Calculated properties

Compound; Symmetry; Case; Functional; Remark; Result
InPO4 (indium orthophosphate); I-4; -; WC; -; "hole conductivity effective mass (directional harmonic mean) 3.106 m_e; G_VRH 6.42 GPa; VRH Young's modulus 17.33 GPa; elastic stiffness coefficient c11 33.27 GPa; elastic stiffness coefficient c12 4.23 GPa"
HfV3Al2C2; P3m1; -; r²SCAN+SOC; -; theoretical E_g 0.00 eV
AgAlSeTe; Cc; -; HSE06; -; theoretical E_g 2.11 eV
YAgSe2; C2; -; PBEsol; -; static dielectric constant 18.0
ordered AgSn0.5Ge0.5Te2; Fmm2; -; optB88-vdW; -; volume 33.8 A^3/atom
HP3-silicon(IV) sulfide; -; +1.6% biaxial (100) strain at constant perpendicular cell length; PBEsol; -; "strain energy E_s 2.546 meV per atom; mean in-plane stress (negative in compression) 1.140 GPa"
BaRuAs; P4/nmm; -; r2SCAN; without LO-TO splitting; highest Γ-point phonon frequency 266 1/cm
ordered PbGe0.25Sn0.75; P2; -; r²SCAN+rVV10; -; theoretical E_g 0.00 eV
BaZnGeSi2; I-4m2; -; PBEsol; -; B_0 66 GPa
Sr2IrZnC; P4/mmm; -; r²SCAN+SOC; -; volume 23.2 A^3/atom
L10 NiFe; P4/mmm; +1.5% isotropic strain within the (110) plane; LDA; -; lowest zone-centre optic mode frequency (negative when imaginary) 196.2 1/cm
WCdInF6; P312; -; HSE06; doubtful: the cells may be in different spin or electronic states, so their differences needn't come from the stated change; heat of formation -1.96 eV per atom
CaPdAg; Imma; -; PET-OMat-S (machine-learned potential); -; lowest zone-centre optic mode frequency (negative when imaginary) 60.15 1/cm
Ca6S5Se; C2/m; -; vdW-DF3-opt2; -; theoretical direct band gap 2.809 eV
BaV2P2; I4/mmm; -; r2SCAN; -; volume 19.7 A^3/atom
ordered AlP0.4As0.4Sb0.2; R3m; -; HSE06; -; theoretical E_g 0.88 eV
paramontroseite vanadium(IV) oxide; -; [001], [100] shear strain component = +3.6%; r2SCAN; -; lowest zone-centre optic mode frequency (negative when imaginary) 43.31 1/cm
ordered Rb0.5Na0.5TaO3; Fm-3m; -; LDA; -; heat of formation -3.04 eV per atom
ordered BeSe0.4Te0.6; I-4m2; -; MS2; -; heat of formation -0.62 eV per atom
Y3SbBi2; P-3m1; -; HSE06; -; "elastic stiffness coefficient c33 93.77 GPa; elastic stiffness coefficient c44 49.60 GPa; ν (Hill average) 0.246; isotropic aggregate V_P 3.869 km s⁻¹; S-wave velocity of the polycrystalline material 2.245 km s⁻¹; Θ_D (elastic) 236.7 K"
Zn2Si; Fm-3m; -; LDA; -; volume 15.8 A^3/atom
YScZn6; P4/mmm; -; MACE-MPA-0 (machine-learned potential); -; volume 17.0 A^3/atom
Hf4GaSnN2; P-6m2; -; HSE06; -; electronic DOS in a window of about ±0.2 eV centered on the Fermi energy 0.334 states/eV per atom
BaSbAsBi; Cm; -; r2SCAN; -; "Γ-point frequency of the computational cell's topmost phonon branch 198.6 1/cm; BaAs2Bi–BaSb2Bi mixing energy (C2/m endmembers as reference) 6.509 meV per atom"
PbMoSe4; I41/a; -; PBEsol; without LO-TO splitting; highest Γ-point phonon frequency 327 1/cm
LuScNb2O8; I-4m2; -; HSE06; -; theoretical direct band gap 5.300 eV
Heusler ScCu2In; Fm-3m; -; rMS-RPBEl; -; "electronic DOS in a window of about ±0.2 eV centered on the Fermi energy 0.360 states/eV per atom; average electron speed at the Fermi level 6.351 10⁵ m/s"
Ag2HgSe4; I41/a; -; HSE06; -; "theoretical direct band gap 0.964 eV; hole conductivity effective mass (directional harmonic mean) 0.490 m_e"
Ag2CuTaTe4; P-42m; -; vdW-DF2; without LO-TO splitting; highest Γ-point phonon frequency 183 1/cm
MoO3 (molybdic oxide); P63; -; PBEsol; doubtful: two programs disagree under PBEsol; birefringence Δn (n_e − n_o) -0.052
MgCo5; P-62m; -; r2SCAN; doubtful: it relaxed to a cell whose proportions differ from the given one's by over 8%; volume 12.9 A^3/atom
ordered Ti3In0.5Ga0.5; P-6m2; -; MACE-MPA-0 (machine-learned potential); -; lowest zone-centre optic mode frequency (negative when imaginary) 96.43 1/cm